First-principles data

Within r2SCAN, CoPdAs (P-62m) is found to have a bulk modulus of 187 GPa.